First-principles data

formula, symmetry, theory, result
CSc2Tl, R-3m, r2SCAN, room-temperature resistivity 16.3 uOhm cm
ZrGa2Al, I4/mmm, r2SCAN, magnetic moment per atom 0.00 μB per atom